| crystal | symmetry | system | experiment | functional | remark | result |
|---|---|---|---|---|---|---|
| Mg6Bi2PN | Fm-3m | - | - | r2SCAN+rVV10 | - | volume 19.8 Å³/atom |
| Na2SrMg(PO4)2 | P2_1/c | - | - | DFT (r2SCAN) | - | calculated band gap 6.06 eV |
| SmOsAl4Ge2 | R-3m | - | - | DFT (r2SCAN) | 4f moments left out | net magnetic moment 0.00 μB/atom |
| Na2Fe2F13 | P-1 | - | - | DFT (r2SCAN) | - | calculated band gap 2.27 eV |
| Ca2MgWO6 | R3 | - | - | DFT (r2SCAN) | - | net magnetic moment 0.00 μB/atom |
| CdBi | R-3m | - | - | DFT (r2SCAN) | - | calculated band gap 0.00 eV |
| CsOsO3 | P-6m2 | - | - | DFT (r2SCAN) | - | net magnetic moment 0.00 μB/atom |
| AgMn2FeS4 | I-42m | - | - | hybrid DFT (HSE06) | - | volume 21.7 Å³/atom |
| BeSiP2 | I-42d | - | - | DD-r2SCANH | - | excess of the least direct gap over the band gap by DD-r2SCANH 0.00 eV |
| Fe(OH)Cl | Cmc2_1 | - | - | DFT (r2SCAN) | - | largest atomic moment 3.37 μB; magnetisation 0.00 T; lead of parallel spins over the best other order -4 meV per magnetic atom |
| Tm2Te4O11 | C2/c | - | - | r2SCAN+rVV10 | - | density 7.26 g/cm³; energy above competing phases -17 meV/atom |
| RbVSe2 | Fddd | ISPIN = 1 | - | r2SCAN+rVV10 | - | calculated band gap 0.42 eV |
| CaSiO2(OH)2 | Cc | - | - | DD-r2SCANH | - | excess of the least direct gap over the band gap by DD-r2SCANH 0.10 eV |
| Mn9Be4Al3 | I4/mmm | - | - | DFT (r2SCAN) | - | largest atomic moment 3.50 μB; magnetisation 1.14 T; size of the spin polarisation at Fermi level 44 %; lead of parallel spins over the best other order -60.8 meV per magnetic atom |
| Cu2ZnSiTe4 | Pmn2_1 | - | Cu2ZnSiTe4 (tetragonal): density = 5.795 g/cm³ (from X-ray cell) | DFT (r2SCAN) | - | density 5.71 g/cm³; cohesive energy 3.10 eV/atom |
| MnPt(CN)3 | P-1 | - | - | DFT (r2SCAN) | - | formation energy 0.06 eV/atom |
| Fr4TlIBr4 | P4mm | element: Tl | - | r2SCAN+rVV10, harmonic | - | lowest optical phonon at Γ (negative if imaginary) by r2SCAN -9 cm⁻¹; highest phonon at Γ without the LO shift by r2SCAN 105 cm⁻¹; lowest phonon among the waves that double the cell (negative if imaginary) by r2SCAN -9 cm⁻¹; most imaginary phonon (negative, or 0 if there is none) by r2SCAN -9 cm⁻¹; top of the phonon spectrum by r2SCAN 107 cm⁻¹ |
| Li2TiGeO5 | P1 | - | - | DFT (r2SCAN) | - | formation energy -2.49 eV/atom |
| K2PdTeO5 | P2_1/m | - | - | DFT (r2SCAN) | - | volume 17.1 Å³/atom |
| CrMnOsGa | F-43m | - | - | DFT (r2SCAN) | - | net magnetic moment 0.02 μB/atom |
| RbGeIO6 | P312 | - | - | hybrid DFT (HSE06) | - | calculated band gap 4.76 eV |
| KAlO2 | I-42d | - | - | DFT (r2SCAN) | - | density 2.84 g/cm³; energy above competing phases -146 meV/atom; cohesive energy 5.34 eV/atom |
| CeIrCd2 | Cmcm | - | - | DFT (r2SCAN) | - | formation energy -0.48 eV/atom |
| CsP2O4N | Cm | - | - | hybrid DFT (HSE06) | - | calculated band gap 6.79 eV |